Simulation summary

AsSe2 in C2/m, 2D slab, 2L / DFT-LDA / valence band maximum below the vacuum level: 5.05 eV
intermetallic Co3Ni2(0001) slab in R-3m, t_film = 10.0 Å / N12 / net spin moment: 1.19 Bohr magnetons per atom
zirconium tin sulfide (Zr2SnS6) in P-3m1 / r²SCAN+D3(BJ) / lattice constant a: 3.667 Å / lattice constant c: 17.61 Å
intermetallic Sr2Pb in Pnma / DFT (r2SCAN) / calculated minimum direct band gap: 0.394 eV
WPtCu in P4/nmm, neutral H interstitial, 54-atom cell, from the pure elements / DFT (PBEsol) / ΔE_f: 0.13 eV
intermetallic ScPdAu4, (010)-oriented slab, around 9 Å in thickness, indices relative to the ordered structure's axes / DFT (PBEsol) / work function: 4.98 eV
In6P4AsSb in P3m1, neutral missing indium atom (site 1 of 6), supercell size: 36 atoms, reference: pure elements / DFT-LDA (remark: doubtful: it includes the strain energy of another functional's geometry) / ΔE_f: 4.24 eV
KGeVCl6 in P312 / DFT (PBEsol) / C44: 7.41 GPa / maximum site-projected spin moment: 1.867 Bohr magnetons / Poisson's ratio ν_H in the Hill approximation: 0.315 / polycrystalline longitudinal elastic wave velocity v_l: 3.311 km s⁻¹ / transverse acoustic velocity v_T in polycrystalline form: 1.722 km s⁻¹ / Debye temperature from elastic wave velocities: 190.0 K